Formula & Symmetry & Case & Theory & Work function [eV] \\
\hline
HfSnS2Se2 & P2/m & sheet, 2 layers & MS2 & 6.1 \\
NiZnSe2 & R-3m & (11-20) surface, 5.4 Å film & r2SCAN & 4.8 \\
RhAl3 & P4/mmm & (110) surface, 10.1 Å film & WC & 4.3 \\
TiHfSi₂(010) & Pmc2₁ & t_film = 15.3 Å & PBEsol & 4.0 \\